FeCo5Ga2 (space group I4/mmm); Meep, on r2SCAN; WGP extinction ratio at 365 nm 24.1 dB; WGP transmittance at 365 nm 65 %
Na5O5Ta (space group C2/c, monoclinic), temperature: 300; Boltzmann equation in the hybrid HSE06; mean phonon thermal conductivity at 300 K from Boltzmann transport with the HSE06 hybrid functional 2.77 W m-1 K-1; smallest eigenvalue of κ_lat (HSE06, phonon BTE, T = 300 K) 2.27 W m-1 K-1; anisotropy factor κ_lat(max)/κ_lat(min) at T = 300 K from the BTE with the HSE06 hybrid functional 1.50; HSE06 mean relative line width of the phonon modes at 300 K from the Peierls-Boltzmann equation 3.59 %; coherence (tunnelling) conductivity normalised to total κL at 300 K (HSE06 + BTE) 16.55 %
CdMg2Te5Zn2 (space group I-4m2, tetragonal); r2SCAN+rVV10; lowest optical phonon frequency ω_opt(Γ) 33 cm-1; highest zone-centre vibrational frequency including the LO shift 302 cm-1; inverse effective dielectric constant (1/ε∞ − 1/ε_0) 0.0445
KLaO2 (space group R-3m); HSE06; calculated bandgap energy 5.2 eV
K2NiF4-type Ba2RuO4 (space group I4/mmm); Meep, on r2SCAN; WGP extinction ratio at 193 nm 36.6 dB; WGP transmittance at 193 nm 28 %
Cd3SSe2 (space group Cmc2_1, orthorhombic); r2SCAN+rVV10; bulk modulus B 57 GPa
O3SrZn2 (space group Immm, orthorhombic); Boltzmann equation in r2SCAN; proportion of the phonon thermal conductivity due to interband tunnelling at 300 K in r2SCAN 9.79 %; highest-to-lowest directional ratio of lattice thermal conductivity κl at 300 K obtained by solving the BTE with r2SCAN force constants 1.21; minimum over directions of the lattice thermal conductivity κl at 300 K from r2SCAN Boltzmann transport 4.09 W m-1 K-1; mean relative phonon linewidth at 300 K (r2SCAN) 5.0 %; average lattice thermal conductivity at 300 K from the Boltzmann transport equation with r2SCAN 4.52 W m-1 K-1
BiSc(BO3)2 (space group R-3); strained cells' stresses (r2SCAN+rVV10); longitudinal modulus used as AMSET input 241 GPa
Nb3Te4S2 (space group C2/m); r2SCAN; density 6.06 g/cm^3; energy relative to competing phases 54 meV atom⁻¹; E_coh 4.55 eV/atom; density of states at the Fermi level 0.34 per eV per atom
SbSc5Te4 (space group I4/m, tetragonal); r2SCAN+rVV10; density 5.65 g/cm^3; energy relative to competing phases 53 meV atom⁻¹; E_coh 4.67 eV/atom; density of states at the Fermi level 0.68 per eV per atom
La3O3Se (space group R-3, rhombohedral), gap: HSE06; r2SCAN+rVV10 with the gap of HSE06, with independent particles; absorber thickness for OD = 3 at λ = 193 nm 89 nm; film refractive index at 193 nm 2.36; film extinction coefficient at 193 nm 1.17
Al2InN3 (space group Cmc2_1, orthorhombic); r2SCAN; V/N 12 Å³ per atom
InLu2 (space group P6_3/mmc, hexagonal); Meep, on r2SCAN; WGP extinction ratio at 365 nm 24.7 dB; WGP transmittance at 365 nm 65 %
OSn3Ti5 (space group P6_3/mcm, hexagonal); r2SCAN, from the optical spectrum; free-carrier plasma frequency ωp 2.38 eV
CoSSb (space group P2_13, cubic), temperature: 600, carriers: electrons, doping: 19; r2SCAN; second-best-axis μn at 600 K computed with AMSET 17 cm² V⁻¹ s⁻¹; POP share of the total electron scattering rate at 600 K (pure crystal) 92 %; electron POP scattering rate at 600 K (undoped crystal) 41.7 per ps; AMSET carrier mobility at an n-type doping level of 10¹⁹ cm⁻³ and T = 600 K 15 cm² V⁻¹ s⁻¹; electrical conductivity at an electron concentration of 10¹⁹ cm⁻³ and 600 K (AMSET) 24 S/cm; peak n-type thermoelectric power factor S²σ at 600 K along the most favorable axis, from AMSET 70.9 μW/(cm K²)
Aurivillius-phase BaBi2Nb2O9; HSE06; total magnetic moment per atom 0.0 μB/atom